Simulation summary

TaNi2Si2 (space group I4/mmm, #139)
functional: r2SCAN+rVV10
discrepancy between the Ni d states below the Fermi level and those of Pd: 0.27 eV

LaNi2Si2N (space group I4/mmm, #139)
functional: r²SCAN
discrepancy between the Ni d states below the Fermi level and those of Pd: 0.50 eV

MnP-type NiSi (space group Pnma)
functional: r²SCAN
discrepancy between the Ni d states below the Fermi level and those of Pd: 0.73 eV

ZrNi4B (space group P6/mmm, #191)
functional: r²SCAN
discrepancy between the Ni d states below the Fermi level and those of Pd: 0.23 eV

TiNiZn2 (space group Fm-3m, #225)
functional: r²SCAN
discrepancy between the Ni d states below the Fermi level and those of Pd: 0.99 eV

HfNi4As2 (space group P4_2/mnm, #136)
functional: r²SCAN
discrepancy between the Ni d states below the Fermi level and those of Pd: 0.46 eV